Simulation summary

## 4H-SiC (P63mc), S on C's site next to interstitial N, on the hexagonal site of C, net spin 0 μB at charge +1 and 1 μB at charge 0, in a metastable form at charge 0
DD-r2SCAN results
remark: one charge is never the lowest (negative U)
mass-weighted displacement ΔQ between the charge states (+1/0): 1.32 amu^½ Å
largest displacement of an atom between the charge states (+1/0): 0.20 Å

## Ge on W's site in amorphous WSi2, mean over sites
r²SCAN results
remark: not checked against measurements; a learned potential made the glass; some hops differ from the host atom's; only 2 sites gave a value; sites were chosen for an easy hop of the host's atom
binding energy to a neighbouring W vacancy (positive if they attract): 0.47 eV

## titanium mononitride (Fm-3m), (100) cleavage through a layer of substitutional Nb on Ti sites, 2.79 Nb/nm² (1 per 4 in-plane primitive cells), charge-neutral cell, cleaved between planes 2.12 Å apart, Ti and N in the outermost layer of both faces
r²SCAN results
traction (at a rigid opening of 2.2 Å): 2.61 GPa

## Ru diffusion in fcc Ir along the Σ3 (111) symmetric tilt grain boundary with tilt axis [1-10]
PBEsol results
remark: the same calculation in r2SCAN missed its lab check
energy of the substitutional Ru above the most stable state of Ru there: 0.00 eV
energy of the pair of substitutional Ru and a vacancy on Ir sites above the most stable state of Ru there: 1.58 eV

## m-Hf<sub>0.5</sub>Zr<sub>0.5</sub>O<sub>2</sub> (110) slab in vacuum (P21/c, 8 cation layers), alternating Hf and Zr planes, 1 HCl adsorbed per 38 Å² cell on each surface
r2SCAN+rVV10 results
remark: not checked against measurements; sensitive to the arrangement of H
change from the bulk in the spacing between cation layers 7 and 8 (counted from the face with the higher vacuum level): -7.5 %

## CH3CH2OH/GaP(110) (bare surface), molecularly adsorbed at 0.80 per nm²
r2SCAN+rVV10 results
shortest bond from adsorbate O to surface Ga: 2.06 Å
largest change in C-O bond length on adsorption: 0.030 Å
largest change in O-H bond length on adsorption: 0.019 Å

## amorphous InZnO_x (In/Zn = 1/1), In atom (bonded to 6 O; 3.56 Å from the defect) at interstitial H (charge -1; as a hydroxyl; nearest metals Zn at 2.4 Å, Zn at 2.5 Å, Zn at 2.6 Å, Zn at 2.8 Å and In at 3.3 Å)
r²SCAN results
remark: such values missed their lab check, which had only other elements; a learned potential made the glass; it may ionize in a larger cell; metals trap two of the electrons, and in HSE06 such forms are almost never as stable as charge +1; the sign means little, as η is near 1
quadrupole coupling C_Q of ¹¹⁵In: -205 MHz
field-gradient asymmetry η: 0.99

## interstitial H near the interface of nitrided SiO2 on Si(110), 0.5 Å into the amorphous SiO2 from interface 1, bonded to 1 N at charge +1, bonded to 1 Si at charge -1
HISS results
remark: one site in one model; one charge is only metastable; the same calculation in HSE06 missed its lab check
transition level above valence band of Si (+1/-1): 1.55 eV

## a-In–Ga–Zn–O with cation ratio In:Ga:Zn = 2:3:1, O atom (bonded to 2 Ga and 1 Zn at 1.83 to 1.97 Å), quenched structure 8, no defects
r2SCAN with semicore states results
remark: such values missed their lab check; a learned potential made the glass
quadrupole coupling C_Q of ¹⁷O: 5.39 MHz

## Cl-Si(111) surface, reaction SiH4(g) + Cl* → SiH3* + HCl(g) (exchange with a surface group; the two bonds swap partners) at a surface Si atom, calculated in a cell of 1.15 square nanometers
transition-state theory on HSE06-D3(BJ)//r2SCAN+rVV10 results
remark: not checked against measurements; a lower path may exist
log10 of the rate of crossing the barrier in s⁻¹ (from the gas at 1 Torr, per free site, 400 °C): -25.8
log10 of the rate of crossing the barrier in s⁻¹ (from the gas at 1 Torr, per free site, 600 °C): -19.1
log10 of the rate of crossing the barrier in s⁻¹ (from the gas at 1 Torr, per free site, 800 °C): -14.9
log10 of the rate of crossing the barrier in s⁻¹ (from the gas at 1 Torr, per free site, 1000 °C): -11.9

## beta-Si3N4 (P63/m), Ge on Si's site next to Mg on Si's site, charge -1, spin 1/2, about Cs symmetry, nucleus: Si with 4 N at 1.72 to 1.73 Å, 1.73 Å from the atom with the most spin
r2SCAN on HSE06 geometries results
remark: the isotropic part lacks core polarization
isotropic ²⁹Si hyperfine coupling a: 28.2 MHz
axial ²⁹Si hyperfine coupling b (A∥ = a + 2b): 0.36 MHz

## monoclinic zirconium dioxide, Pt replacing Zr, charge -1, spin 1/2, about C1 symmetry, nucleus: Zr with 7 O at 1.99 to 2.32 Å, 3.97 Å from the atom with the most spin
r2SCAN on HSE06 geometries results
remark: hardly checked against measurements for such a metal; this charge is never the stable one; the isotropic part lacks core polarization; in a test radical the isotropic part was over 25% off the all-electron value
axial ⁹¹Zr hyperfine coupling b (A∥ = a + 2b): -1.31 MHz